Computed values

Within rVV10, Ba₄AgAs in P2/m is found to have an a of 8.064 Å, a b lattice parameter of 4.736 Å, a lattice parameter c of 8.369 Å, a density of 4.031 g/cc, a mean NN distance of 3.272 Å and a conventional unit cell angle β of 109.3 degrees.
HfSSe in Pnma was studied in HSE06, where its calculated smallest direct gap equals 1.624 eV.
Within r2SCAN+D3(BJ)-ATM, calcium peroxide (CaO₂) in Pna2₁ (biaxial ε_∥ = -2%, (001) plane) (remark: without LO-TO splitting) is found to have a highest optical phonon frequency at Γ of 896 cm-1.
PbSe2 in I4/mcm (+1.5% uniaxial strain along [100]) was studied in optB88-vdW, where its volume per atom equals 28.8 Å3/atom.